| Compound | Case | Method | Remark | Result |
|---|---|---|---|---|
| amorphous Sr0.8Ti0.2O1.2/GaN interface | - | r2SCAN | a learned potential made the glass | density of the insulating layer 4.059 g/cm³; ε_∞ of the gate dielectric 3.249 |
| Pnnm FeSe2(101) on P-4m2 InGaAs2(001) [zincblende (100)] | - | r²SCAN+rVV10 | - | work of separation 0.90 J m⁻²; shortest film–substrate distance 2.50 Å; interface dipole 0.32 eV |
| Ho in contact with AlGaN2(000-1) | - | r²SCAN with HSE06 band edges | this method failed its lab check; 4f levels left out | n-type SBH 1.45 eV; p-type SBH 2.73 eV |
| As segregated at the SiO2/Si(001) interface on the Si site, abrupt interface model | 1.69×10¹⁴ cm⁻² | r2SCAN | energies inside the oxide are probably several eV too high; an idealized interface; this method failed its lab check | ΔE vs. main interface site (Si site, Si interior) 0.04 eV; substitutional dopant energy in the sixth silicon atomic layer from the interface, referenced to the primary interface site 0.10 eV; substitutional impurity energy in the third atomic plane of silicon, referenced to the principal interface site 0.22 eV; energy at the substitutional site in the second Si atomic layer relative to the main interface site 0.00 eV; relative energy when substituting for Si in the first Si atomic layer (main interface site = 0) 3.21 eV; energy for Si-site substitution in the SiO2 interior with respect to the main interfacial site 6.21 eV |